wurtzite gallium nitride [P6<sub>3</sub>mc], Fe-Li pair (Fe<sub>Ga</sub>–Li<sub>Ga</sub>), charge -1, spin 3, about Cs symmetry, nucleus: Ga with 4 N at 1.94 to 1.95 Å, 3.21 Å from the atom with the most spin, mean of 2 alike; DD-PBE0 on HSE06 geometries (remark: a state with opposed spins is lower; not HSE06's ground state; the isotropic part lacks core polarization); isotropic hf interaction constant a of ⁶⁹Ga: 6.10 MHz; dipolar hyperfine coupling T(⁶⁹Ga) (A∥ = A<sub>iso</sub> + 2T): 0.72 MHz
β-Ga2O3 [C2/m], Rh on Ga's site, charge +1, spin 1/2, on the Ga site with 6 O at a mean 2.00 Å, about Cs symmetry, nucleus: Ga with 6 O at 1.92 to 2.10 Å, 3.08 Å from the atom with the most spin, mean of 2 alike; DD-PBE0 on HSE06 geometries (remark: the isotropic part lacks core polarization); isotropic hf interaction constant a of ⁶⁹Ga: -7.65 MHz; dipolar hyperfine coupling T(⁶⁹Ga) (A∥ = A<sub>iso</sub> + 2T): 0.45 MHz